DFT results

RPBE run on LiZn₂ScS₄ (#156), compare: mixture finished: RPBE band gap = 1.73 eV